Q: What does vdW-DF2 give for IrPtPd₂Si₄ in Pm?
A: The average DOS within approximately ±0.4 eV of the Fermi level is 0.235 states/eV per atom.

Q: What does GGA-PBE give for GaTaC₂ in R3m?
A: The lattice parameter a is 3.441 Å, the lattice parameter c is 16.24 Å, the ρ_calc is 8.220 g/cm3, the mean nearest-neighbor separation is 2.033 Å and the minimum nearest-neighbour distance is 1.981 Å.

Q: What does rev-vdW-DF2 give for an atomically thin sheet of 2H-WTe₂ (2-layer-thick film) (remark: doubtful)?
A: The electron effective mass m* is 0.46 m_0.

Q: What does PW91 give for the (100) surface of LaAu2Si2 in I4/mmm (8.8 Å film) (remark: doubtful: it includes the strain energy of another functional's geometry)?
A: The surface formation energy is 1.06 J/m².

Q: What does GGA-PBE give for a film with its surfaces parallel to the (100) planes of SnO₂ (~11 Å thick)?
A: The EA is 6.39 eV.

Task: estimate the GW (G0W0@PBE) result for LiAlTe2 in I-42d.
Answer: calculated band gap E_g 3.23 eV

Task: estimate the revPBE result for the (0001) facet of Li₃Ga₂ in R-3m (13.8 Å thick layer).
Answer: surface formation energy 1.57 J/m²

Task: estimate the GGA-PBEsol result for ZrNiGe₂ in Pmn2₁.
Answer: formation enthalpy -0.52 eV per atom

Q: What does MACE-MPA-0+D3(BJ) (machine-learned potential) give for a neutral tellurium antisite on the indium site (Te_In) in InGaSeTe in R3m (+1% biaxial strain in the (0001) plane of the ordered structure, 28-atom supercell, referenced to the pure elements)?
A: The formation energy is 1.79 eV.

Q: What does r2SCAN meta-GGA give for the (0 1 0) facet of CaZrCo₄Si₄ in C2/m (3.8 Å thick layer)?
A: The average DOS within approximately ±0.2 eV of the Fermi level is 0.990 states/eV per atom.

Q: What does GGA-PBE give for As substituting for O (site 2 of 2) in SiO2 in P6322 (1 in 24)?
A: The lattice parameter a is 5.076 Å, the lattice parameter c is 8.898 Å, the mean distance between the dopant and its 2 nearest neighbours is 2.273 Å and the atomic volume change ΔΩ/Ω_0 is 2.116 %.

Q: What does GGA-PBE give for Al₃InN₄ in Pm-3m (remark: doubtful: it includes the strain energy of another functional's geometry)?
A: The ΔH_mix relative to AlN (Fm-3m) and InN (Fm-3m) is 261.0 meV per atom.

Q: What does MS2 give for GeSnO₄ in Cmmm?
A: The calculated band gap E_g is 1.35 eV.

Q: What does DFT-LDA give for the (11-20) facet of HfOTe in P3m1 (8.8 Å thick layer)?
A: The EA is 4.71 eV.

Q: What does r2SCAN meta-GGA give for a neutral titanium monovacancy (V_Ti) (site 1 of 2) in Ti₃CN₂ in Immm (30-atom supercell)?
A: The average DOS within approximately ±0.4 eV of the Fermi level is 0.255 states/eV per atom.

Q: What does DFT-LDA give for substitutional gold on the germanium site (Au_Ge) in a sheet of GeBiSbTe₄ (substituted fraction x = 1/4) (remark: doubtful)?
A: The WF is 5.35 eV.